Q: What does DFT-HSE06 give for N on B's site in BN (F-43m) (net spin 0 μB at charge +2 and 1 μB at charge +1) (remark: such energies were too low in their lab check)?
A: The vertical PL energy, conduction band electron captured by the defect at q = +2 is 1.43 eV, the Franck-Condon photoionization energy for electron release from charge +1 is 5.79 eV and the Franck-Condon photoionization energy for hole release from charge +2 is 4.36 eV.

Task: estimate the DD-RSH-CAM result for a Rh-on-Bi substitution in BiSbTe3 (P2/m, #10) (alloy with ordered site occupancies).
Answer: shortest Rh–Te bond length, q = 0 2.67 Å and displacement of Rh from the lattice site in charge state 0 0.35 Å

Task: estimate the r2SCAN+rVV10 result for Sn_2 cluster adsorbed on Pt(111) (minimum-energy surface-parallel geometry) (remark: the program warned about an electronic state).
Answer: d_min(Sn-Sn) in the cluster 3.68 Å, d_min to surface Pt 2.61 Å, overall charge state of the cluster from Bader charge analysis 1.56 e, sum of the Hirshfeld spin moments of the cluster atoms 0.0 μB and E_adh (vs. isolated cluster at its as-adsorbed geometry, positive if bound) 9.52 eV

Q: What does DFT-HSE06 give for an Cl-containing O vacancy near the interface of a SiO2 layer on Si3N4 (z = 0.2 Å into amorphous Si3N4, with z = 0 at interface 1) (remark: one site in one model; shallow levels aren't counted; the defect moves or rebonds away from this site)?
A: The stable charge state at the a-Si3N4 VBM is 1 e and the stable charge state at the CBM of amorphous Si3N4 is -1 e.

Q: What does r2SCAN+rVV10 give for the reaction O-Ru(C5H5)* + H2O → O-Ru(OH)* + CpH (co-reactant's ligand exchange; following O-H* + RuCp2 → O-Ru(C5H5)* + CpH; the grafted Ru is bonded to one O and one OH of the surface) on alpha-cristobalite SiO2 (101) surface, single silanol coverage 4.9 /nm² (1.63 nm² supercell) (remark: not checked against measurements; the product has a lower form)?
A: The reaction energy with both reactants and products at infinite separation is 2.32 eV, the E(adsorbed products) − E(separated reactants), before desorption is -0.05 eV and the desorption energy of the gaseous product is 2.36 eV.

Q: What does DFT-HSE06 give for a pair made of a P-on-N substitution and a Ca-on-Ga substitution in α-GaN (lowest-energy configuration for each charge state) (remark: the pair may not be bound; not checked against measurements)?
A: The formation enthalpy change ΔH_f of the defect (q = -1, E_F = E_VBM) at -1.5% hydrostatic volumetric strain is 460 meV, the formation enthalpy change ΔH_f of the defect (q = -1, E_F = E_VBM) at +1.5% hydrostatic volumetric strain is -451 meV, the formation enthalpy change of the defect in charge state -1 with -2% equibiaxial strain in the (001) plane, Fermi energy at the valence-band edge is 1075 meV, the formation enthalpy change of the defect in charge state -1 with +2% equibiaxial strain in the (001) plane, Fermi energy at the valence-band edge is -1202 meV, the strain-induced shift in formation energy for the lowest-energy defect orientation, uniaxial stress along [100], -1% strain, q = -1, E_F = E_VBM is 141 meV and the strain-induced shift in formation energy for the lowest-energy defect orientation, uniaxial stress along [100], +1% strain, q = -1, E_F = E_VBM is -222 meV.

Q: What does DLPNO-CCSD(T)/CBS//B3LYP-D4 plus ωB97M-V/SMD solvation give for the aqueous oxidation of the Si-Si bond of SiH(NH2)2-SiH3 (a cluster model of silicon-rich nitride) by HO2⁻ (3 further explicit waters, etchant at 1 mol/L, an alternative to the lowest path found, multistep oxidation) (remark: this method missed its lab check)?
A: The effective activation Gibbs energy at 25 °C (maximum rise above the lowest preceding minimum, reactants included) is 40.2 kJ mol⁻¹.

Task: estimate the r2SCAN+rVV10 on rev-vdW-DF2 geometries result for an ordered monolayer of the alcohol C18H38O (R-OH → RO* + ½ H2, R = octadecyl) on pristine RuAl(110) (remark: this kind of calculation missed its lab check; r2SCAN+rVV10's magnetism here may be an artefact).
Answer: surface density that minimises the energy per adsorbed molecule (3.19, 3.99 and 5.32 compared) 3.99 molecules/nm²

Task: estimate the DFT-r2SCAN result for interstitial H near the interface of HfO2 on Ge(001) (0.2 Å into the amorphous HfO2 from interface 1, the upper (001) face of Ge against HfO2, bonded to 1 O at charge +1, bonded to 1 O at charge -1) (remark: one site in one model; one charge is only metastable; includes a wider rearrangement of the stack; the H stays a proton, with its electrons on the stack's own atoms; not converged with the cell's size; the same calculation in HSE06 missed its lab check).
Answer: energy of the +1/0 charge transition level above the valence-band maximum of germanium 0.65 eV and energy of the +1/-1 charge transition level above the valence-band maximum of germanium 0.45 eV

Q: What does HSE06 ΔSCF on r2SCAN+rVV10 geometries give for a Zn atom (in HOZn; bonded to O, and to 2 O of the surface) of the adsorbed product of the step O-ZnEt* + H2O → O-Zn(OH)* + C2H6 (earlier: ZnEt2 binds at O-H and loses Et as C2H6) on bixbyite-phase In2O3(111) after hydroxylation, with 3.4 OH/nm² in bridging positions (areal coverage of 0.56 per square nanometer) (remark: not checked against measurements; the product may have lower forms)?
A: The Zn 2p3/2 core-level shift vs. Zn bonded to 2 C in gas-phase diethylzinc is -1.57 eV.

Q: What does DFT-HSE06 give for a pair made of a Ti-on-Si substitution and a S-on-C substitution in 4H-SiC (4H polytype, charge 0, spin 1, on the quasi-cubic site of C and the quasi-cubic site of Si, about C3v symmetry, nucleus: S with 3 Si at 2.16 to 2.17 Å and 1 Ti at 2.31 Å, part of the defect, 2.31 Å from the atom with the most spin) (remark: the isotropic part lacks core polarization)?
A: The ³³S hfcc a_iso is -13.6 MHz and the anisotropic ³³S hyperfine parameter b (A∥ = a + 2b) is -0.04 MHz.

Task: estimate the DFT-r2SCAN result for interstitial hydrogen near the interface between Si2N2O and Si(001) (depth 1.0 Å in Si (interface 1), bonded to 1 Si in charge state +1 and to 1 Si in charge state -1) (remark: one site in one model; one charge is only metastable; includes a wider rearrangement of the stack; its depth differs with its charge; the same calculation in HSE06 missed its lab check).
Answer: energy of the +1/-1 charge transition level above the valence-band maximum of silicon 1.72 eV

Task: estimate the r2SCAN molecular dynamics result for one impact of a neutral 25 eV Ar atom on hydroxylated m-HfO2(-111) (2.3 terminal + 2.3 bridging OH nm⁻²) after 3.1 nm⁻² OH → Cl exchanges (incident normal to the surface, aimed at a point 0.1 Å from the highest Hf atom, on a line 1.87 Å from O at the top and 0.10 Å from Hf 1.0 Å under the top, slab at 0 K, depths below the host's highest atom, with negative values above it) (remark: one trajectory, not a mean).
Answer: projectile nearest-neighbour distance after 36.8 fs 1.73 Å, projectile nearest-neighbour distance after 47 fs 2.64 Å, projectile nearest-neighbour distance after 56 fs 2.92 Å, projectile nearest-neighbour distance after 65 fs 3.27 Å and projectile nearest-neighbour distance after 74 fs 3.70 Å

Q: What does rev-vdW-DF2 give for the reaction HCOOH* → CHOH* + O* on Ir(211) precovered with 9.1 CO per nm² (1.09 nm² cell) (remark: this method missed its lab check on clean surfaces' barriers; the barrier may be too high, as the path starts above the reactants' lowest state)?
A: The activation barrier relative to the adsorbed reactant is 1.44 eV, the reverse activation barrier from the separately adsorbed products is 0.45 eV, the E_TS relative to the gas-phase reactant is 0.84 eV and the transition-state destabilization relative to the clean surface, both energies referenced to the gas (positive = less stable) is 1.32 eV.

Task: estimate the r2SCAN+rVV10 result for single Ca atom on free-standing monolayer 1H-MoSe2 with a V_MoSe3 vacancy complex (one Mo and three neighbouring Se, cut from the upper face) (adsorption geometry, approach from the underside).
Answer: Bader partial charge of calcium 1.44 e, local magnetic moment on the Ca atom from Hirshfeld partitioning 0.00 μB, total spin magnetic moment 0.0 μB, shortest calcium–selenium distance 2.77 Å and shortest calcium–molybdenum distance 3.10 Å

Task: estimate the DFT-HSE06 result for a pair made of a Sr-on-La substitution and a N-on-O substitution in hexagonal La2O3 (q = +3, S = 1/2, 4-fold coordinated O site with a mean La–O distance of 2.39 Å, approximate C1 symmetry).
Answer: total spin population on the La atoms 0.02 electrons, total spin population on the N atoms 0.58 electrons, total spin population on the O atoms 0.40 electrons and total spin population on the Sr atoms 0.00 electrons

Task: estimate the DFT-r2SCAN result for a pair made of an As vacancy defect and a Se-on-As substitution in zinc-blende GaAs (total spin moment of 1 μB in the +1 charge state and 0 μB in the 0 charge state) (remark: one charge is never the lowest (negative U); from an extrapolated curve; such values missed their lab check).
Answer: Franck–Condon shift d_FC in charge state +1, from the geometry of charge state 0 0.38 eV

Q: What does DFT-PBEsol give for antipolar Hf0.5Zr0.5O2 (orthorhombic, Pbca, No. 61) with site occupancies of 6.25% Al (cation) and 3.12% H (anion) (zero external stress, random alloy modelled by one Hf15Zr15Al2O62H2 SQS) (remark: not checked against measurements)?
A: The smallest pseudocubic lattice constant is 4.989 Å, the pseudocubic lattice parameter b_pc, with a_pc ≤ b_pc ≤ c_pc is 5.023 Å and the largest pseudocubic lattice parameter is 5.200 Å.

Q: What does ωB97M-V//ωB97X-D3(BJ) give for the gas-phase dissociation Y(NEtMe)2(OH)⁺ (rearranged) → Y(NEtMe)(OH) + NEtMe⁺ (rearranged) (remark: not checked against measurements)?
A: The ΔE_diss(0 K) is 2.05 eV.

Q: What does RPBE on r2SCAN geometries give for Sb solute in IrO2 (P42/mnm, #136) (element-rich limits at μ_i = μ_i(pure element) or where a vacancy formation energy reaches zero, other compounds neglected) (remark: not checked against measurements; this route is in doubt)?
A: The activation energy for interstitial diffusion at equilibrium under Ir-rich conditions, referenced to the most stable site is 6.81 eV and the activation energy for interstitial diffusion at equilibrium under O-rich conditions, referenced to the most stable site is 8.63 eV.

Q: What does ωB97M-V/SMD//B3LYP-D4 give for the cleavage of the Ge–Si bond by HF in water for the GeH2(SiH3)-SiH3 cluster model of SiGe (cluster-continuum, 1 added explicit waters, etchant at 1 M, direct pathway without adduct intermediate) (remark: this method missed its lab check)?
A: The complexation free energy at 25 °C (reactant complex minus separated reactants) is 28.9 kJ mol⁻¹, the relative Gibbs energy ΔG of the intermediate (bond cleaved, incoming group bound to the central atom, 25 °C, separated reactants as zero) is 224.6 kJ mol⁻¹, the Gibbs free energy change from the isolated reactants to the second transition state (hydrogen transfer) at 25 °C is 233.9 kJ mol⁻¹ and the Gibbs free energy of the product complex relative to the separated reactants at 25 °C is 11.9 kJ mol⁻¹.

Q: What does rev-vdW-DF2 give for the reaction Ni(iPr-amd)2(g) + AlI3(g) → NiAl(s) + HiPr-amd(g) + CH3CHCH2(g) + 2/3 CH3CCH(g) + CH3CN(g) + HCN(g) + 5/3 H2(g) + 3/2 I2(g) (HiPr-amd: N,N'-diisopropylacetamidine, iPr-amd: N,N'-diisopropylacetamidinate) (remark: this method missed its lab check, putting depositions too far uphill)?
A: The electronic energy change of the reaction, ΔE is 5.80 eV, the ΔG_rxn (200 °C, each gas at 1 bar) is 0.73 eV, the ΔG_rxn (300 °C, each gas at 1 bar) is -0.18 eV and the ΔG_rxn (400 °C, each gas at 1 bar) is -1.08 eV.

Task: estimate the RPBE result for a periodically ordered alloy containing 1 Te_N per 8 N lattice sites in AlN (P63mc, #186) (B4 parent lattice, cell formula Al8N7Te, cell symmetry P3m1, total charge 0, tensile axis [0001], uniaxial stress conditions).
Answer: true axial stress σ_t under 1% tensile strain 2.82 GPa, true axial stress σ_t under 2.5% tensile strain 6.86 GPa, true axial stress σ_t under 5% tensile strain 12.9 GPa, true axial stress σ_t under 6.2% tensile strain 15.4 GPa, true axial stress σ_t under 7.5% tensile strain 17.5 GPa and true axial stress σ_t under 8.1% tensile strain 18.0 GPa

Task: estimate the DFT-r2SCAN result for AlP (F-43m, #216) (under uniaxial tension along [111], all other stress components relaxed).
Answer: d(Al–P) of the most stretched bond at tensile strain ε = 12.5% 2.612 Å, d(Al–P) of the most stretched bond at tensile strain ε = 15% 2.688 Å, d(Al–P) of the most stretched bond at tensile strain ε = 17.5% 2.779 Å and d(Al–P) of the most stretched bond at tensile strain ε = 20% 2.884 Å

Q: What does HSE06 on r2SCAN geometries give for a Zn atom (bonded to 5 O at 2.01 to 2.18 Å) in amorphous In-Zn-O with In:Zn = 1:5 (undefected host, quenched structure no. 4) (remark: such values missed their lab check; a learned potential made the glass)?
A: The ⁶⁷Zn quadrupole coupling C_Q (eQV_zz/h) is 15.1 MHz.

Q: What does DFT-r2SCAN give for zinc at the coincidence-lattice interface of copper (111) with the oxygen-terminated (0001) face of α-quartz SiO2 (A = 0.66 nm² per solute, coincidence lattice of 4:1 surface meshes, azimuthal rotation 0°, SiO2 strained by 2.8% and 2.8%) (remark: this method missed its lab check; an idealized interface, with no sites tried inside the SiO2; the conductor would break within itself first; the bare oxygen-rich face may have a lower form)?
A: The Rice-Wang ΔW_sep per solute, solute retained on the cleaved Cu surface (< 0 embrittling) is 0.04 eV and the segregation-induced change in ideal work of fracture per unit area, solute ending up on the Cu fracture surface is 0.01 J/m².

Task: estimate the rev-vdW-DF2 result for the band of the N-Si stretch of Si bonded to three C and N (mixed with the Ti-N stretch of N bonded to Si and five Ti; motion of the slab's own bonds; one mode per cell) at the reacting site after the step SiMe3Cl → SiMe3* + Cl* on clean TiN(100) (1.2 nm² surface cell) (remark: not checked against measurements; the product may have lower forms).
Answer: IR intensity per cell from the dynamic dipole normal to the surface 10 km/mol

Task: estimate the r2SCAN+rVV10 result for a substrate-free HfO2 film with a thickness of 6 cation layers, cut parallel to the (100) plane of the polar Pca21 crystal (Ps ∥ c, 1×2 cell, bare, 1 substitutional Ce on the Hf site per 51 Å² cell, dopants in the subsurface (second) cation layer) (remark: not checked against measurements).
Answer: mean bond-vector displacement upon doping in cation plane 1 from the face nearest the dopants 0.09 Å, mean bond-vector displacement upon doping in cation plane 2 from the face nearest the dopants 0.11 Å, mean bond-vector displacement upon doping in cation plane 3 from the face nearest the dopants 0.05 Å, mean bond-vector displacement upon doping in cation plane 4 from the face nearest the dopants 0.01 Å, mean bond-vector displacement upon doping in cation plane 5 from the face nearest the dopants 0.00 Å and mean bond-vector displacement upon doping in cation plane 6 from the face nearest the dopants 0.00 Å

Q: What does HSE06 on r2SCAN geometries give for an O atom (bonded to 2 In and 1 Ga; 3.79 Å from the defect) at interstitial H (charge +1; as a hydroxyl; nearest metals In at 2.5 Å, In at 2.7 Å, In at 2.7 Å, In at 2.8 Å and In at 2.9 Å) in amorphous In-Ga-O with In:Ga = 2:1 (remark: such values missed their lab check; a learned potential made the glass)?
A: The ¹⁷O C_Q is 5.69 MHz.

Task: estimate the rev-vdW-DF2//r2SCAN+rVV10 result for the reaction N-H* + BMe3 → N-BMe2* + CH4 (first ligand exchange) on β-Si3N4(0001) with 6.0 NH2 and 6.0 NH per nm² (1.50 nm² cell) (remark: not checked against measurements).
Answer: energy change on reactant adsorption (adsorbed minus separated) -0.82 eV, E_rxn (non-interacting reactants to non-interacting products) -1.39 eV, energy of reaction with all products still adsorbed, relative to the isolated reactants -1.50 eV and desorption energy of the gas-phase product 0.11 eV

Task: estimate the HSE06 on r2SCAN geometries result for an O atom (bonded to 1 In and 2 Ga at 1.89 to 2.17 Å) in amorphous In-Ga-O with In:Ga = 1:1 (undefected host, quenched structure no. 6) (remark: such values missed their lab check; a learned potential made the glass).
Answer: ¹⁷O C_Q 4.26 MHz

Q: What does B2GP-PLYP-D3(BJ)//ωB97X-D3(BJ) give for the gas-phase dissociation MnCp(C2H4)(CO)2 → MnCp(CO)2 + C2H4 (remark: not checked against measurements; the double hybrid and the other functionals disagree; a ground state's spin is unsure; spin-contaminated)?
A: The bond dissociation energy at 0 K is 2.33 eV.